| Compound | Space group | Functional | Remark | Formation energy [eV/atom] |
|---|---|---|---|---|
| As1 Bi1 O1 S2 | P4/nmm | r2SCAN+D3(BJ) | - | -0.6 |
| K1 Na2 O4 P1 | I-42m | DFT-PBEsol | - | -2.3 |
| Mo3S3Se2Te | P3m1 | rev-vdW-DF2 | - | -0.8 |
| Hf1 Ir5 Sn4 | P4/mmm | vdW-DF-C09 | doubtful: it includes the strain energy of another functional's geometry | -0.1 |